{"compound": "amorphous SiO2 with 4.1 OH/nm²", "system": "band of the Si-O stretch of OH bonded to Si (mixed with the motion of the slab's own bonds; the lower in wavenumber of 2 such; 2 modes per cell) at the reacting site after the step O-H* + O-HfBr3* → (O)2HfBr2* + HBr (earlier: HfBr4 binds at O-H and loses Br as HBr), 1.5 nm² supercell", "method": "r²SCAN+rVV10", "remark": "such values missed their lab check in r2SCAN+rVV10; one small patch, and a learned potential made the glass; the product may have lower forms", "lowest harmonic normal-mode frequency within the band [1/cm]": 951, "ν̃_harm of the band's highest-wavenumber component [1/cm]": 977, "vibrational wavenumber (harmonic, probing field normal to the surface) [1/cm]": 977, "ν̃_harm for in-plane polarised light [1/cm]": 961}
{"compound": "180° domain wall on (010) in polar orthorhombic (Pca21) HfO2", "system": "Pbca-like wall, tetragonal pattern reversed, no shift of polar layers, Δa/a = -1.5%, Δb/b = 0%", "method": "r²SCAN", "remark": "not checked against measurements", "DW energy [mJ/m²]": -41.8, "barrier to translate the whole wall by one step with each O remaining in its original cation tetrahedron [mJ/m²]": 509.7, "polarization discontinuity across the wall, O retained in its cation tetrahedron [μC cm⁻²]": 109.4}